Computed values

DFT-PBE gives Hf2SrBaO6 (P4/mmm) (under 12 GPa pressure) an effective mass of electrons of 0.43 mₑ.